Simulation summary

Crystal	Symmetry	Case	Method	Heat of formation [eV/atom]
CuAsF6	R-3	-	r2SCAN	-2.02
CuSiO3	Pmma, no. 51	-	HSE06	-2.03
FePdF5	C2/c, no. 15	-	r2SCAN+U	-2.07
Pd3Sn4	Ibam	no spin	r2SCAN	-0.34
CoGeNS2	P-3	-	r2SCAN+rVV10	-0.24
Ti2GeO5	Pnma	-	r2SCAN+U	-2.70
PtIrBr7	C222, no. 21	-	r2SCAN+rVV10	-0.33
La2In3N5	Cmc21, no. 36	-	r2SCAN	-0.65